DFT results

We ran r²SCAN on Bi6RuO12 (space group P-1, No. 2) and found that its volume is 15.0 Å3/atom.

When NbV2 (space group Fd-3m, No. 227) is calculated with r²SCAN, the volume is 15.1 Å3/atom.

We ran r2SCAN+rVV10 on YNiB4 (space group I4/mmm, No. 139) and found that its volume is 9.9 Å3/atom.

We ran GGA-PBEsol on Zr2As3Se (space group P4mm) and found that its volume is 18.9 Å3/atom.

When Y11CrF36 (space group P1, No. 1) is calculated with r²SCAN, the volume is 11.5 Å3/atom.

When LiSc2O3 (space group Immm, No. 71) is calculated with r²SCAN, the volume is 10.3 Å3/atom.

When Li3CrV2O6 (space group C2/m, No. 12) is calculated with r2SCAN+U, the volume is 8.9 Å3/atom.

When Tl2CdBr8 (space group C2/m, No. 12) is calculated with r2SCAN+rVV10, the volume is 31.4 Å3/atom.